Within PBEsol, Fe$_{3}$Co$_{4}$Si (No. 123) is found to have a mass density of 8.300 g cm⁻³, an average distance from each atom to its closest neighbor of 2.402 Å, an a-axis length of 3.910 Å, a lattice constant c of 5.645 Å and a mean distance between the silicon site and the 8 closest atoms of 2.392 Å.
Within PBEsol, Mg$_{2}$Hg$_{2}$SeTe$_{3}$ (No. 156) is found to have a mass density of 5.814 g cm⁻³, an average distance from each atom to its closest neighbor of 2.741 Å, an a-axis length of 4.515 Å, a lattice constant c of 14.75 Å and a mean distance between the magnesium site and the 4 closest atoms of 2.776 Å.
Within r²SCAN, Ni$_{2}$PtAl$_{3}$ (No. 65) is found to have a mass density of 8.573 g cm⁻³, an average distance from each atom to its closest neighbor of 2.501 Å, an a-axis length of 4.134 Å, a lattice constant b of 12.35 Å, a lattice constant c of 2.986 Å and a mean distance between the nickel site and the 14 closest atoms of 2.707 Å.
NbWMo$_{2}$Co$_{12}$ (No. 187) was studied in PBEsol, where its mass density equals 10.92 g cm⁻³, its average distance from each atom to its closest neighbor equals 2.452 Å, its a-axis length equals 5.051 Å, its lattice constant c equals 8.092 Å and its mean distance between the niobium site and the 12 closest atoms equals 2.538 Å.
Within rVV10, Pb2Sb2S3Po2 (P-3m1) is found to have a mass density of 7.168 g cm⁻³, an average distance from each atom to its closest neighbor of 3.028 Å, an a-axis length of 4.296 Å, a lattice constant c of 16.99 Å and a mean distance between the antimony site and the 6 closest atoms of 3.050 Å.
TiMoPd4 (C2/m) was studied in PBEsol, where its mass density equals 10.81 g cm⁻³, its average distance from each atom to its closest neighbor equals 2.722 Å, its a-axis length equals 4.733 Å, its lattice constant b equals 8.255 Å, its lattice constant c equals 4.739 Å and its β (conventional cell) equals 109.2 degrees.
Within PBEsol, CrAu$_{3}$ (No. 221) ((001)-plane biaxial strain: +2%) is found to have a mass density of 16.04 g cm⁻³, an average distance from each atom to its closest neighbor of 2.843 Å, a minimum first-shell distance around Cr of 2.843 Å, a longest Cr bond length in the first coordination shell of 2.915 Å and an out-of-plane strain ε$_{⊥}$ for the (001) orientation of -3.086 %.
Within r²SCAN, BaNiGe$_{2}$ (No. 63) is found to have a mass density of 6.511 g cm⁻³, an average distance from each atom to its closest neighbor of 2.650 Å, an a-axis length of 4.652 Å, a lattice constant b of 17.54 Å, a lattice constant c of 4.267 Å and a mean distance between the barium site and the 15 closest atoms of 3.414 Å.